DFT results

formula & space group & system & theory & remark & γ$_{surf}$ [J/m²] \\
\hline
monoclinic PdNi$_{4}$ & C2/m & (100) face, 3.6 Å thick & rMS-RPBEl & doubtful: it includes the strain energy of another functional's geometry & 2.0 \\
orthorhombic Y$_{2}$Ni$_{2}$Sn & Immm & (010) face, 11.1 Å thick & r²SCAN+rVV10 & - & 1.5 \\
In4AlP4Sb & Cm & (11-20) surface, 8.4 Å film & r2SCAN & - & 0.6 \\
Ta3Nb4Mn & P4/mmm & (110) surface, 9.1 Å film & SevenNet-0 (machine-learned potential) & - & 2.3 \\